Compound	Space group	System	Theory	Result
AgScOSe	Pmm2	fixed AgAlOSe cell	LDA	average Fermi velocity 7.493 10⁵ m/s
A15 V3Pt	Pm-3n	+3% isotropic strain within the (110) plane	PBEsol	mean density of states in a window of roughly ±0.2 eV centred on EF 1.420 states/eV per atom